Compound & Space group & System & Functional & Computed lowest direct bandgap [eV] \\
\hline
Cd$_{4}$SeTe$_{3}$ & P3m1, No. 156 & lattice fixed to that of Cd$_{4}$STe$_{3}$ & HSE06 & 1.258 \\
COTe & R3m, No. 160 & under uniaxial strain of +2% in the [11-20] direction & LDA & 3.122 \\